Simulation summary

## V3B2 (space group P4/mbm)
DFT (r2SCAN) results
root-mean-square band velocity at EF: 4.42 10⁵ m/s
plasma frequency for light polarized along a: 3.65 eV
plasma frequency ωp along b: 3.65 eV
ωp (E ∥ c): 4.66 eV

## InAl4P5 (space group I-4), (312) surface plane
r2SCAN+rVV10 results
γ_surf: 1.10 J/m²

## La3TiN4F (space group I4/mcm)
TASK results
computed Eg,dir^TASK − Eg,fund^TASK: 0.00 eV

## TlNdTe2 (space group R-3m)
r2SCAN+rVV10 results
average volume per atom: 35.9 Å³/atom

## Pb4S7 (space group C2), temperature: 300, bands: hse06, carriers: holes, doping: 19
perturbation theory (r2SCAN) results
high-frequency dielectric constant used as input to AMSET: 9.5

## AgCuZnSiTe4 (space group Pc)
r2SCANh results
computed direct gap Eg^dir: 1.78 eV
mass per unit volume: 5.72 g cm⁻³
energy above the convex hull of competing phases: -6 meV atom⁻¹

## Ba8Sr2Mg2Al2OsTa2W3O30 (space group Immm)
r2SCAN+U results
bulk modulus B0: 160 GPa

## GeAs2 (space group P-42_1m)
DFT (r2SCAN) results
average volume per atom: 25.2 Å³/atom

## SO2 (space group Aea2)
hybrid DFT (HSE06) results
computed direct gap Eg^dir: 4.82 eV

## TlLaTeSe (space group F-43m)
r2SCAN+rVV10 results
formation energy: -1.48 eV atom⁻¹

## ScSi2 (space group Cmcm)
DFT (r2SCAN) results
formation energy: -0.51 eV atom⁻¹

## Li4Ta3NbO12 (space group R3), (10-17) surface plane
DFT (r2SCAN) results
γ_surf: 1.32 J/m²

## Ga2Al2GeO8 (space group C2/m)
DFT (r2SCAN) results
formation energy: -2.50 eV atom⁻¹

## Hg3AlSn2F9 (space group C2/m)
B3LYP results
net magnetic moment μ: 0.00 μB per atom

## BiSnTe (space group P4/nmm)
r2SCAN+rVV10 results
mass per unit volume: 7.88 g cm⁻³
energy above the convex hull of competing phases: 68 meV atom⁻¹
cohesion energy: 2.96 eV atom⁻¹
DOS at EF: 0.34 per eV per atom

## LaRu2Ga2B (space group P4/mmm)
DFT (r2SCAN) results
mass per unit volume: 8.23 g cm⁻³
cohesion energy: 5.41 eV atom⁻¹
DOS at EF: 0.237 per eV per atom

## Li2YScC2 (space group F-43m)
DFT (r2SCAN) results
formation energy: -0.29 eV atom⁻¹

## Pd6PbSn (space group P4/mmm), (111) surface
DFT (r2SCAN) results
γ_surf: 1.33 J/m²

## CuAlTe2 (space group I-42d)
DFT (r2SCAN) results
modulus of rigidity (G): 27.2 GPa
elastic modulus (E): 70.3 GPa

## Be6SiO8 (space group Pmn2_1)
hybrid DFT (HSE06) results
computed band gap: 8.62 eV

## Ca2CuNi2V3O12 (space group Iba2)
Boltzmann equation in r2SCAN+U results
fraction of the lattice thermal conductivity from wave-like tunneling at 300 K in r2SCAN with a Hubbard U correction: 40 %
mean phonon Γ/ω (r2SCAN+U, 300 K): 2.7 %

## ZrSi2 (space group P4_2/nmc), (001) surface plane
DFT (r2SCAN) results
γ_surf: 1.84 J/m²

## Ba2HfTa2O6(BO3)2 (space group R-3)
r2SCANh results
formation energy: -3.26 eV atom⁻¹

## Ag2SiO3 (space group Pca2_1)
r2SCAN+rVV10 results
mass per unit volume: 6.11 g cm⁻³
energy above the convex hull of competing phases: 34 meV atom⁻¹
cohesion energy: 4.86 eV atom⁻¹
measured: Ag2SiO3 (orthorhombic, P212121): density = 6070 kg/m³, or 6.07 g/cm³

## Y2S3 (space group Pbcn), carriers: electrons, per-atom: 0.1
DFT (r2SCAN) results
r2SCAN superconducting transition temperature at a doping of 0.1 electrons per atom: 0.7 K
Tc (anisotropic, r2SCAN, 0.1 e⁻/atom doping): 0.9 K
r2SCAN λep at 0.1 e⁻/atom doping: 0.41
ω_log (r2SCAN, electron doping of 0.1 e/atom): 14.9 meV

## HfTi3N4 (space group Pm-3m), (100) surface plane
DFT (r2SCAN) results
γ_surf: 1.51 J/m²

## YNiH6 (space group R-3m)
DFT (r2SCAN) results
average volume per atom: 7.8 Å³/atom

## PtSbAs (space group Pca2_1), temperature: 300
Boltzmann equation in PET-MAD, on a structure that the potential relaxed and DFT didn't results
wave-like tunneling fraction of κL at 300 K from the Boltzmann transport equation with a machine learning potential: 0.39 %
proportion of heat-carrying phonon scattering due to 4-phonon interactions at 300 K (Peierls-Boltzmann equation, machine-learning force field): 2.9 %
Λ at κ_cum/κL = 0.5 (MLP-based phonon BTE, 300 K): 104.5 nm
MLIP lattice thermal conductivity in the a direction at 300 K from the phonon BTE: 15.74 W m-1 K-1
phononic thermal conductivity κph parallel to the crystallographic b axis at 300 K from the BTE with a machine learning potential (MLP): 15.35 W m-1 K-1
lattice thermal conductivity along [001] at 300 K obtained by solving the BTE with MLIP force constants: 15.79 W m-1 K-1

## Cs3CuSiTe4 (space group Cm)
DFT (r2SCAN) results
net magnetic moment μ: 0.00 μB per atom

## CaMg2AsP (space group P3m1), temperature: 300, mass of: As, mass: 31.0
Boltzmann equation in r2SCAN, with As's mass set to 31 results
share of κ_lat due to interband phonon tunnelling at 300 K (r2SCAN, Boltzmann equation, mass substitution on one element): 1.56 %
relative weight of four-phonon processes in the scattering of heat-conducting phonons at 300 K after changing the mass of one atomic species (r2SCAN Boltzmann transport): 5.5 %
mean free path above which phonons carry half of the heat at 300 K (Boltzmann transport equation, r²SCAN, altered mass for one element): 29.3 nm
κph,a (300 K, r2SCAN BTE, modified mass for one atomic species): 7.35 W m-1 K-1
κL along b at 300 K (r2SCAN, phonon BTE, modified mass for one element): 7.35 W m-1 K-1
c-axis lattice thermal conductivity at 300 K from the Boltzmann transport equation in r2SCAN with the atomic mass of one element altered: 6.65 W m-1 K-1

## PdSi64 (space group P-43m)
DFT (r2SCAN) results
bulk modulus B0: 97 GPa

## Sr3PdO4 (space group Pnma)
the Bethe-Salpeter equation (on r2SCAN's bands) results
BSE binding energy of the lowest singlet exciton: 1.695 eV
energy separation from S1 to the first bright excitonic state: 1352 meV
splitting between the lowest singlet and the first non-dark singlet: 477 meV
first bright exciton's total oscillator strength: 0.23 per nm³
f_osc (first bright exciton, optimal polarization): 0.7 per nm³
exciton singlet–triplet splitting: 424.9 meV